We ran HSE06+D3(BJ)//r²SCAN+rVV10 on Ir_2/Si(100)-(2×1) with each dimer capped by one OH and one H, all OH groups lying along one side of the row (putative global minimum, including any reaction with the surface) (remark: the same calculation in r2SCAN+rVV10 missed its lab check; an atom lies within the surface; it reacts with the surface, and a lower structure may well be missing) and found that its binding energy per atom against isolated adatoms (positive if bound) is 0.35 eV and its binding energy per atom against free atoms (positive if bound) is 6.08 eV. When the recoil ejection of Cl from the surface of initially bare monoclinic HfO2(-111), then modified (added HCl: 3.1 per nm²) (outermost Cl atom with 1 Cl-Hf bond to the surface, recoil along the outward surface normal, 1.31 nm² cell, 0 K) is calculated with r²SCAN molecular dynamics (remark: not checked against measurements), the outward kinetic energy left to the Cl once it has escaped (estimated after a recoil of 6.347 eV) is 0.39 eV and the outward kinetic energy left to the Cl once it has escaped (estimated after a recoil of 8.183 eV) is 2.21 eV.